| formula | space group | case | theory | remark | result |
|---|---|---|---|---|---|
| tantalum niobium nitride (TaNb₂N₃) | P-6m2 | (11-20) slab, 4.4 Å thick film | DFT (r2SCAN) | - | density of states within about 0.2 eV of the Fermi energy 0.793 states/eV per atom |
| ZnBaPF | P4/nmm | (100) slab, 6.3 Å thick film | DFT (r2SCAN) | - | ionization potential (IP) 3.8 eV |
| ordered BiSbS₁.₅Te₁.₅ | Cm | - | PET-OMat-S+D3(BJ) (machine-learned potential) | without LO-TO splitting | ω_max(Γ) 240 cm-1 |
| ordered Sc₀.₂₅Al₀.₇₅N | Cm | - | SevenNet-l3i5+D3(BJ) (machine-learned potential) | - | E_f -1.5 eV/atom |
| ordered Cs₀.₅Rb₀.₅H | R-3m | (11-20) slab, 6.4 Å thick film | MACE-MPA-0 (machine-learned potential) | - | surface formation energy 0.3 J m⁻² |
| WO3 | Pm-3m | neutral W vacancy, 32-atom cell | DFT-PBE | - | calculated gap between the highest occupied and lowest unoccupied levels 0.000 eV |
| FeCoPt | Imm2 | (100) surface, 6.6 Å film | DFT-PBEsol | - | total magnetic moment per atom 1.7 μ_B/atom |
| tantalum tungsten molybdenum nitride (TaWMoN₃) | R3 | neutral Mo vacancy (V_Mo), 24-atom supercell, referenced to the pure elements | MS2 | doubtful: it includes the strain energy of another functional's geometry | ΔEf -1.3 eV |
| ordered W₀.₅Mo₀.₅Si₂ | C2/m | (100) slab, 3.9 Å thick film | optB88-vdW | doubtful: it includes the strain energy of another functional's geometry | surface formation energy 2.3 J m⁻² |
| Cs3HF2 | Immm | - | DFT (LDA) | without LO-TO splitting | ω_max(Γ) 633 cm-1 |
| Rb₂CdCl₄ (rubidium tetrachlorocadmate) | I4/mmm | (100) slab, 13.0 Å thick film | PBE+D3(BJ) | - | electron affinity (EA) 3.0 eV |
| FeCoNi intermetallic | Imm2 | (100) slab, 6.0 Å thick film | SevenNet-l3i5 (machine-learned potential) | - | surface formation energy 2.7 J m⁻² |
| titanium tin sulfide (TiSnS₄) | C2/m | sheet, 3 layers thick | DFT (LDA) | doubtful | density of states within about 0.2 eV of the Fermi energy 0.196 states/eV per atom |
| lithium beryllium arsenide (LiBeAs) | P4/nmm | (100) slab, 9.4 Å thick film | HSE06@PBE | - | calculated bandgap energy 1.7 eV |
| In3PSb2 | I-4m2 | (100) surface, 4.5 Å film | DFT-PBE | - | ionization potential (IP) 4.7 eV |
| CaSO₃ (calcium sulfite) | Pnma | - | DFT-PBE | - | electron effective mass 1.35 m0 |